Simulation summary

calcium bismuth oxide (Ca4Bi2O) [I4/mmm, tetragonal]; DFT (r2SCAN); area fraction of {001} facets in the Wulff shape 42.1 %
zeta′-GaAg2(10-11) surface; DFT (r2SCAN); specific surface energy 0.84 J/m^2
ordered Mg0.5Hg0.25Zn0.25S [I-42m, tetragonal]; r2SCAN+rVV10; cell volume per atom 22.3 Å^3/atom
InZnSbTe [R3m, rhombohedral]; DD-r2SCANH with spin-orbit coupling; minimum direct energy gap less the fundamental gap with the dielectric-dependent hybrid DD-r²SCANH 0.00 eV
yttrium scandium oxide (YSc3O6) [Ia-3, cubic], carriers: electrons; HSE06 with spin-orbit coupling where it matters, over all directions; CBM effective mass 1.06 m0
PbSnTeSe [R3m]; the study of doping limits (r2SCAN+rVV10, against HSE06's band edges); n-type dopability limit below the conduction-band minimum (CBM) 0.152 eV; VBM-referenced Fermi energy at the hole-doping limit -0.58 eV
Ti7TaN8 [Fm-3m]; DFT (r2SCAN); elongation of the Wulff shape 1; flatness of the equilibrium crystal shape 1; area fraction of the dominant facet family in the Wulff shape 100 %; ⟨γ⟩_Wulff 1.504 J/m^2; formation energy E_f of 5 nm NPs -1.705 eV per atom
YPd8Au2 intermetallic [C2/m, monoclinic]; DFT (r2SCAN); bulk modulus B 158 GPa
β-Si3N4 [P63/m, hexagonal], Be interstitial (Be_{i}); DFT (r2SCAN); volume change on inserting one Be atom 2.6 Å³; change in total magnetic moment of the cell on adding one Be atom 0.00 Bohr magnetons
hexagonal GeSb2Te4 [R-3m, rhombohedral]; r2SCAN+rVV10; exfoliation energy (E_exf) 20.3 meV/Å²; non-dispersion part of the exfoliation energy 4.99 meV/Å²
scandium niobium nitride (ScNbN2) [R-3m, rhombohedral]; DFT (r2SCAN); calculated density 6.32 g/cm3; energy above the convex hull of competing phases 139 meV atom⁻¹; E_coh 6.74 eV per atom; density of states at the Fermi level 0.36 per eV per atom
silver hafnium zirconium oxide (AgHf14ZrO32) [P1, triclinic], (1 0 -1) slab; DFT (r2SCAN) (remark: may be polar); specific surface energy 1.48 J/m^2